{"compound": "Zr2SnTiO8", "space_group": "I-42m", "method": "r²SCAN", "volume [Å3/atom]": 11.0}
{"compound": "ZrHfPb2O6", "space_group": "P4/mmm", "method": "r²SCAN", "remark": "doubtful", "harmonic average of the effective mass of holes over crystal directions [m0]": 0.506}
{"compound": "ZnCdO2", "space_group": "R-3m", "method": "MACE-MPA-0 (machine-learned potential)", "formation enthalpy [eV atom⁻¹]": -1.26}
{"compound": "Ni2RhFe", "space_group": "Fm-3m", "method": "MACE-MPA-0 (machine-learned potential)", "remark": "without LO-TO splitting", "highest-frequency Γ mode without LO–TO splitting [cm-1]": 196}